Formula, Symmetry, System, Method, Remark, Result
ZnGeNAs, P3m1, -, DFT (PBE), -, lowest optical-branch frequency at the BZ center (negative for an imaginary mode) 29.20 cm-1
Ca2AsCl, P3m1, (0001) plane strained biaxially by -1.5%, DFT (PBEsol), -, lowest optical-branch frequency at the BZ center (negative for an imaginary mode) 89.60 cm-1; ⟨ε∞⟩ 5.251
Na2HCl, R-3m, "(10-10)-plane biaxial strain: +1%, cell clamped out of plane", PBEsol+D3(BJ), -, lowest optical-branch frequency at the BZ center (negative for an imaginary mode) 146.1 cm-1
Ca2PbSn5, Pmmm, -, PET-MAD-S 1.6 (machine-learned potential), -, lowest optical-branch frequency at the BZ center (negative for an imaginary mode) -28.67 cm-1
Ru2Cu5Al5, R3, -, PET-OMat-S (machine-learned potential), -, lowest optical-branch frequency at the BZ center (negative for an imaginary mode) 78.54 cm-1
Ge4Sn, I-4m2, -, PET-MAD-S 1.6 (machine-learned potential), -, lowest optical-branch frequency at the BZ center (negative for an imaginary mode) 46.89 cm-1
In4Ga3Sb7, R3m, -, PET-OMat-S (machine-learned potential), -, lowest optical-branch frequency at the BZ center (negative for an imaginary mode) 19.69 cm-1
CrMoO6, P4mm, -, SevenNet-l3i5 (machine-learned potential), doubtful: it relaxed to a cell whose proportions differ from the given one's by over 8%, lowest optical-branch frequency at the BZ center (negative for an imaginary mode) -235.6 cm-1
MgSnN2, R3m, fixed MgGeN2 cell, AM05, -, lowest optical-branch frequency at the BZ center (negative for an imaginary mode) 72.63 cm-1
1T-SnSe2, P-3m1, +2% biaxial strain in the (0001) plane, vdW-DF, -, lowest optical-branch frequency at the BZ center (negative for an imaginary mode) 115.3 cm-1
trigonal Te, -, external pressure of 1 GPa, PBE+D3(BJ), -, lowest optical-branch frequency at the BZ center (negative for an imaginary mode) 80.71 cm-1
zincblende CuCl, -, [001] axis strained uniaxially by -1%, DFT (PBEsol), -, lowest optical-branch frequency at the BZ center (negative for an imaginary mode) 164.5 cm-1